Crystal & Symmetry & Case & Method & Density of states within about 0.2 eV of the Fermi level [states/eV per atom] \\
\hline
TaNb$_3$V$_2$C$_6$ & C2/m & (100)-oriented surface, film thickness 13.8 Å & DFT-LDA & 0.461 \\